Computed values

With ωB97M-V//PBE0-D3(BJ), we obtain for the gas-phase reaction Mg(OEt)2 → Mg(OH)(OEt) + C2H4 (remark: not checked against measurements) a reaction enthalpy at 298 K of 51.6 kJ/mol, a G(products) − G(reactants) at 298 K and 1 bar of 3 kJ/mol, a G(products) − G(reactants) at 500 K and 1 bar of -33 kJ/mol and a G(products) − G(reactants) at 700 K and 1 bar of -69 kJ/mol.

With ωB97M-V//ωB97X-D3(BJ), we obtain for the gas-phase oxidative addition of SiH₂Cl₂ to Ni(CO)₃ to form NiH(SiHCl₂)(CO)₃ (remark: this method missed its lab check on transition metals' reaction enthalpies; the bond is only partly broken in the product) an enthalpy of reaction at 298 K of -27.0 kJ/mol, a Gibbs free energy change for the reaction at 100 °C and 1 bar of 31.7 kJ/mol, a Gibbs free energy change for the reaction at 200 °C and 1 bar of 48.3 kJ/mol, a Gibbs free energy change for the reaction at 300 °C and 1 bar of 64.8 kJ/mol and a Gibbs free energy change for the reaction at 400 °C and 1 bar of 81.3 kJ/mol.

With ωB97M-V//PBE0-D3(BJ), we obtain for the gas-phase reaction Mg(OtBu)2 + NH3 → Mg(NH2)(OtBu) + tBuOH (remark: not checked against measurements) a reaction enthalpy at 298 K of 57.4 kJ/mol, a G(products) − G(reactants) at 298 K and 1 bar of 50 kJ/mol, a G(products) − G(reactants) at 500 K and 1 bar of 42 kJ/mol and a G(products) − G(reactants) at 700 K and 1 bar of 34 kJ/mol.

With PBE0-D3(BJ), we obtain for the gas-phase reaction RuOF → RuO + F (remark: not checked against measurements; a ground state's spin is unsure; spin-orbit coupling is treated only roughly) a reaction enthalpy at 298 K of 431.8 kJ/mol and a ΔS at 298 K and 1 bar of 116 J/(mol K).

With ωB97M-V//ωB97X-D3(BJ), we obtain for the reaction Nb(CH₃)₃Cl₂(g) + SiH₄(g) → Nb(SiH₃)(CH₃)₂Cl₂(g) + CH₄(g) (remark: not checked against measurements) an enthalpy of reaction at 298 K of -19.4 kJ/mol, a Gibbs free energy change for the reaction at 100 °C and 1 bar of -16.5 kJ/mol, a Gibbs free energy change for the reaction at 200 °C and 1 bar of -16.5 kJ/mol, a Gibbs free energy change for the reaction at 300 °C and 1 bar of -16.5 kJ/mol and a Gibbs free energy change for the reaction at 400 °C and 1 bar of -16.6 kJ/mol.

Calculations on the gas-phase reaction ZnEt2 + NH3 → ZnEt(NH2) + C2H6 with ωB97M-V//PBE0-D3(BJ) (remark: not checked against measurements) yield a reaction enthalpy at 298 K of -48.4 kJ/mol, a G(products) − G(reactants) at 298 K and 1 bar of -51 kJ/mol, a G(products) − G(reactants) at 500 K and 1 bar of -53 kJ/mol and a G(products) − G(reactants) at 700 K and 1 bar of -55 kJ/mol.

Calculations on the gas-phase oxidative addition of SiH₂Cl₂ to Co(CH₂CHCH₂)(CO)₂ to form Co(CH₂CHCH₂)(SiH₂Cl)Cl(CO)₂ with PBE0-D3(BJ)//ωB97X-D3(BJ) (remark: the same calculation in ωB97M-V missed its lab check on transition metals' reaction enthalpies; a species has a lower, rearranged form) yield an enthalpy of reaction at 298 K of 17.4 kJ/mol.

Calculations on the gas-phase reaction Sr(OtBu)2 → Sr(OH)(OtBu) + Me2C=CH2 with CCSD(T)//PBE0-D3(BJ) (remark: not checked against measurements) yield a reaction enthalpy at 298 K of 65.3 kJ/mol.

Calculations on the gas-phase reaction Nb(NEtMe)5 + NH3 → Nb(NH2)(NEtMe)4 + HNEtMe with PBE0-D3(BJ) (remark: not checked against measurements) yield a reaction enthalpy at 298 K of -3.6 kJ/mol and a reaction entropy change at 298 K, 1 bar of 57 J/(mol K).

Calculations on In(CH₃)₃ + CH₃OH → In(CH₃O)(CH₃)₂ + CH₄ (gas-phase protonolysis) with r2SCAN-D4//ωB97X-D3(BJ) yield an enthalpy of reaction at 298 K of -78.9 kJ/mol.

Calculations on Rh(CH₂CHCH₂)(CO)₂ + Si₂H₆ → RhH(CO)₂ + CH₂CHCH₂SiH₂SiH₃ (gas-phase ligand exchange) with CCSD(T)//ωB97X-D3(BJ) (remark: not checked against measurements) yield an enthalpy of reaction at 298 K of 125.1 kJ/mol.

Calculations on the gas-phase reaction SiH3(NHiPr) → SiH2 + iPrNH2 with r2SCAN-D4//PBE0-D3(BJ) (remark: not checked against measurements) yield a reaction enthalpy at 298 K of 289.9 kJ/mol.

Calculations on the gas-phase reaction MoBr4 + H2 → MoHBr3 + HBr with ωB97M-V//PBE0-D3(BJ) (remark: not checked against measurements) yield a reaction enthalpy at 298 K of 98.9 kJ/mol, a G(products) − G(reactants) at 298 K and 1 bar of 86 kJ/mol, a G(products) − G(reactants) at 500 K and 1 bar of 75 kJ/mol and a G(products) − G(reactants) at 700 K and 1 bar of 65 kJ/mol.

With CCSD(T)//PBE0-D3(BJ), we obtain for the gas-phase reaction AlBrCl2 → AlBrCl + Cl (remark: not checked against measurements) a reaction enthalpy at 298 K of 476.3 kJ/mol.

Calculations on the gas-phase ligand exchange Nb((CH3)3CN)(N(CH3)2)3 + AlH3 → NbH((CH3)3CN)(N(CH3)2)2 + AlH2(N(CH3)2) with PW6B95-D3(BJ)//ωB97X-D3(BJ) (remark: not checked against measurements) yield an enthalpy of reaction at 298 K of -9.6 kJ/mol.

With PBE0-D3(BJ), we obtain for the gas-phase reaction RuH2(PF3)4 → RuH(PF3)4 + H (remark: not checked against measurements) a reaction enthalpy at 298 K of 302.9 kJ/mol and a ΔS at 298 K and 1 bar of 116 J/(mol K).

With PW6B95-D3(BJ)//ωB97X-D3(BJ), we obtain for the gas-phase reaction Hf(N(CH3)2)4 + Si(OH)(NH2)3 → Hf(OSi(NH2)3)(N(CH3)2)3 + HN(CH3)2 (second reactant: a molecular model of a silanol on nitride; surface modeled: silicon nitride) (remark: not checked against measurements; the new group bends back onto the metal, which a surface may not allow) an enthalpy of reaction at 298 K of -97.8 kJ/mol.

Calculations on the gas-phase reaction SiMe3(OEt) + H2O → SiMe3(OH) + EtOH with ωB97M(2)//PBE0-D3(BJ) (remark: not checked against measurements) yield a reaction enthalpy at 298 K of 5.9 kJ/mol.

With PBE0-D3(BJ), we obtain for the gas-phase reaction GaCl2(NHMe) → GaHCl2 + HN=CH2 (remark: not checked against measurements) a reaction enthalpy at 298 K of 153.2 kJ/mol and a reaction entropy change at 298 K, 1 bar of 153 J/(mol K).

Calculations on the gas-phase reaction Si2H6 → SiH4 + SiH2 with ωB97M(2)//PBE0-D3(BJ) (remark: the same calculation in ωB97M-V missed its lab check) yield a reaction enthalpy at 298 K of 221.3 kJ/mol.

Calculations on the gas-phase reaction As(OEt)3 + NH3 → As(NH2)(OEt)2 + EtOH with PBE0-D3(BJ) (remark: not checked against measurements) yield a reaction enthalpy at 298 K of 25.1 kJ/mol and a reaction entropy change at 298 K, 1 bar of 21 J/(mol K).

Calculations on the gas-phase reaction SiMeCl3 + NH3 → SiMeCl2(NH2) + HCl with CCSD(T)//PBE0-D3(BJ) yield a reaction enthalpy at 298 K of 24.5 kJ/mol.

With CCSD(T)//ωB97X-D3(BJ), we obtain for Ti(CH₃)Cl₃ + Si₂H₆ → TiH(CH₃)Cl₂ + SiH₃SiH₂Cl (gas-phase ligand exchange) (remark: not checked against measurements) an enthalpy of reaction at 298 K of 112.0 kJ/mol.

Calculations on the gas-phase reaction B(OEt)3 + H2O → B(OH)(OEt)2 + EtOH with r2SCAN-D4//PBE0-D3(BJ) (remark: not checked against measurements) yield a reaction enthalpy at 298 K of 5.5 kJ/mol.